DFT results

Hf4Zr3C3N4 (Cm), B substituting for C (site 2 of 3), 1 in 9 / HSE06 hybrid DFT / substitution energy 1.0 eV
Cu2ZnSnSe4 (I-42m), P substituting for Sn, 1 in 4 / DFT (PBEsol) / substitution energy 1.6 eV
Ta₂O₅ (Cmmm), Nb_Ta defect, 1 of 8 replaced / r2SCAN meta-GGA / substitution energy 0.6 eV
Ba₃MgO (Pm-3m), Sn_Mg defect, 1 of 8 replaced / r²SCAN+rVV10 (remark: doubtful: it includes the strain energy of another functional's geometry) / substitution energy -2.3 eV
KLi₆BiO₆ (R-3m), Si_Bi defect, 1 of 4 replaced / MACE-MPA-0 (machine-learned potential) / substitution energy -2.6 eV
spinel Mg₂GeO₄, C_O defect, 1 of 32 replaced / SOGGA (remark: doubtful: it includes the strain energy of another functional's geometry) / substitution energy 8.2 eV
Cd₅ZnS₃Te₃ (Cm), Hg_Cd defect (site 2 of 5), 1 of 15 replaced / DFT (PBEsol) / substitution energy 0.8 eV
rhombohedral BaTiO₃, Mg_Ba defect, 1 of 9 replaced / BEEF-vdW (remark: doubtful: it includes the strain energy of another functional's geometry) / substitution energy 2.7 eV